Simulation summary

HISS gives vanadium (V, which isn't a vacancy) on Hf's site in monoclinic HfO2 in P21/c (net spin 2 μB at charge -1 and 3 μB at charge -2) (remark: such values missed their lab check) a Franck–Condon shift d_FC in charge state -1, from the geometry of charge state -2 of 1.17 eV, a Huang–Rhys S of the final charge state -1 after a vertical transition at the geometry of charge state -2 of 23, a ħΩ (charge -1, -1/-2 configuration coordinate) of 44 meV, a Franck–Condon shift d_FC in charge state -2, from the geometry of charge state -1 of 1.22 eV, a Huang–Rhys S of the final charge state -2 after a vertical transition at the geometry of charge state -1 of 26 and a ħΩ (charge -2, -1/-2 configuration coordinate) of 42 meV.